{"compound": "titanium tungsten molybdenum carbide Ti2WMoC4", "space_group": "R3m, #160", "method": "PBEsol", "remark": "without LO-TO splitting", "top optical phonon [cm-1]": 713}
{"compound": "cadmium mercury zinc selenide Cd2HgZn3Se6", "space_group": "Cm, #8", "system": "point defect S_Se (next to 1 Cd, 2 Hg and 1 Zn), 1 in every 18 substituted", "method": "r2SCAN", "lattice constant a [Å]": 15.41, "lattice constant b [Å]": 4.142, "lattice constant c [Å]": 9.978, "mean distance from the doped site to its 4 nearest neighbours [Å]": 2.510, "change in volume per atom [%]": -0.743}
{"compound": "cesium rubidium magnesium iodide CsRbMgI4", "space_group": "I4mm, #107", "method": "HSE06", "shear modulus (Hill average) [GPa]": 5.27, "Young's modulus (Hill average) [GPa]": 13.80, "energy of mixing from Cs2MgI4 and Rb2MgI4 in the I4/mmm structure [meV/atom]": 1.182, "longitudinal speed of sound in a polycrystal [km/s]": 2.215}
{"compound": "Sc3FeIn3Ge2", "space_group": "P-62m", "system": "(10-10) surface, 18.3 Å film", "method": "PET-OMat-S (machine-learned potential)", "surface energy [J/m2]": 0.92}
{"compound": "calcium silver rhodium hydride CaAgRhH6", "space_group": "F-43m, #216", "method": "HLE17", "calculated widest gap near the Fermi level [eV]": 3.182, "calculated gap between filled and empty levels [eV]": 3.182}
{"compound": "RbCdSbBr3Cl3", "space_group": "P1", "method": "LDA", "remark": "doubtful: it includes the strain energy of another functional's geometry", "energy of mixing from RbCdSbCl6 and RbCdSbBr6 in the P312 structure [meV/atom]": -1.897}
{"compound": "intermetallic NiCu(10-11) surface", "space_group": "R-3m, #166", "system": "6.4 Å thick film", "method": "PBEsol", "work function [eV]": 4.89}
{"compound": "intermetallic Ti2MoNi9", "space_group": "P4/mmm, #123", "system": "point defect Fe_Ni (site 3 of 4), 1 in every 36 substituted", "method": "r2SCAN", "density of states within about 0.4 eV of the Fermi level [states/eV per atom]": 0.932}
{"compound": "Ba2IrGaN", "space_group": "P4/mmm", "method": "LDA", "density of states within about 0.4 eV of the Fermi level [states/eV per atom]": 0.551}
{"compound": "Zn4O3S", "space_group": "I-42m, #121", "method": "HSE12s", "calculated band gap [eV]": 2.65}
{"compound": "CuAgCs2Br5Cl", "space_group": "I4mm, #107", "method": "r2SCAN", "energy of formation [eV/atom]": -1.24}
{"compound": "nickel gallium antimonide Ni8Ga2Sb", "system": "thin film exposing the (001) face, thickness ≈ 11 Å, indices referred to the ordered cell, Pt substituted for the outermost Ni", "method": "vdW-DF3-opt2", "density of states within about 0.2 eV of the Fermi level [states/eV per atom]": 0.831}
{"compound": "lanthanum rhodium germanide La2Rh3Ge", "space_group": "P63/mmc, #194", "method": "r2SCAN", "lattice constant a [Å]": 5.681, "lattice constant c [Å]": 8.162}
{"compound": "TaTl3S3Se", "space_group": "R3m, #160", "system": "neutral point defect Vac_Tl, 32-atom supercell", "method": "r2SCAN", "mean outward shift of the defect site's first shell of neighbours [Å]": -0.007, "largest shift of a host atom [Å]": 0.308}
{"compound": "barium lanthanum ruthenium oxide Ba2LaRuO6", "space_group": "R-3, #148", "system": "point defect In_Ru, 1 in every 4 substituted", "method": "PBEsol+DMFT", "remark": "not the ground state", "largest lasting moment of a d shell in the paramagnet [μB]": 2.264, "largest instantaneous moment of a d shell [μB]": 2.604}
{"compound": "MgCdZn6O8", "space_group": "Pm", "system": "neutral Zn vacancy (site 1 of 6), 32-atom cell", "method": "r2SCAN", "mean outward shift of the defect site's first shell of neighbours [Å]": 0.191, "largest shift of a host atom [Å]": 0.201}
{"compound": "calcium lead sulfide CaPb4S5", "space_group": "Immm, #71", "system": "(001) slab, 10.4 Å thick film", "method": "SG4", "ionization energy [eV]": 4.19}
{"compound": "pyroxene-type GaBiO3", "system": "point defect Hf_Bi, 1 in every 8 substituted", "method": "DSH", "calculated widest gap near the Fermi level [eV]": 1.740, "calculated gap between filled and empty levels [eV]": 1.622, "net spin moment of the cell [μB]": 1, "largest spin moment on one atom [μB]": 0.118}
{"compound": "Al3N2P", "space_group": "I-4m2, #119", "system": "neutral point defect Vac_P, vs. pure elements, 54 atoms/cell", "method": "BLYP+D3(BJ)", "remark": "doubtful: it includes the strain energy of another functional's geometry", "defect formation energy [eV]": 1.29}
{"compound": "cesium rubidium nickel chloride CsRbNiCl5", "space_group": "Imm2, #44", "method": "r2SCAN", "density [g/cm³]": 3.021, "mean distance to the nearest neighbour [Å]": 2.551, "lattice constant a [Å]": 7.065, "lattice constant b [Å]": 7.285, "lattice constant c [Å]": 9.705, "mean distance from Cs to its 10 nearest neighbours [Å]": 3.551}
{"compound": "intermetallic Ni3AgAl4(110) surface", "space_group": "P4/mmm, #123", "system": "4.1 Å thick film", "method": "PBEsol", "surface energy [J/m2]": 1.60}
{"compound": "intermetallic MgNiIn(100) surface", "space_group": "Pnma, #62", "system": "17.0 Å thick film", "method": "HSE12s+SOC", "density of states within about 0.2 eV of the Fermi level [states/eV per atom]": 0.430}
{"compound": "Nb3MoN4", "space_group": "P-6m2", "system": "B substituting for N (next to 6 Nb), 1 in 16", "method": "r2SCAN", "density of states within about 0.4 eV of the Fermi level [states/eV per atom]": 0.339}
{"compound": "barium yttrium palladium oxide Ba2YPdO6", "space_group": "Fm-3m, #225", "system": "neutral point defect Ba_i, vs. pure elements, 40 atoms/cell", "method": "vdW-DF2", "remark": "doubtful: it includes the strain energy of another functional's geometry", "defect formation energy [eV]": 5.06}
{"compound": "potassium osmium fluoride KOsF6", "space_group": "R-3, #148", "system": "(11-20) slab, 3.8 Å thick film", "method": "r2SCAN", "surface energy [J/m2]": 0.13}
{"compound": "intermetallic TaRu3Co2Al4", "space_group": "Amm2, #38", "method": "r2SCAN", "density of states within about 0.4 eV of the Fermi level [states/eV per atom]": 0.342, "spin polarisation near the Fermi level [%]": -3.51, "largest spin moment on one atom [μB]": 0.484}
{"compound": "RbCsBrI", "space_group": "P4/mmm, #123", "method": "r2SCAN", "calculated widest gap near the Fermi level [eV]": 4.423, "calculated gap between filled and empty levels [eV]": 4.423}
{"compound": "potassium gold chloride K4AuCl3", "space_group": "Pm-3m, #221", "system": "point defect Se_Cl, 1 in every 12 substituted", "method": "LDA", "calculated widest gap near the Fermi level [eV]": 3.040, "calculated gap between filled and empty levels [eV]": 0.000}
{"compound": "intermetallic Ag2CuAl2(11-20) surface", "space_group": "R3m, #160", "system": "8.6 Å thick film", "method": "PBEsol", "calculated band gap [eV]": 0.00}
{"compound": "zirconium titanium telluride ZrTiTe4", "space_group": "P2/m, #10", "system": "point defect Sn_Ti, 1 in every 4 substituted", "method": "r²SCAN+D3(BJ)", "lattice constant a [Å]": 6.621, "lattice constant b [Å]": 3.946, "lattice constant c [Å]": 6.843, "mean distance from the doped site to its 6 nearest neighbours [Å]": 2.975, "change in volume per atom [%]": 3.143}
{"compound": "M'-TaYO4", "space_group": "P2/c, #13", "system": "point defect Ca_Y, 1 in every 4 substituted", "method": "r²SCAN+D3(BJ)-ATM", "substitution energy [eV]": 4.54}
{"compound": "intermetallic BaPtGa", "space_group": "P213, #198", "method": "HSE06", "calculated band gap [eV]": 0.00}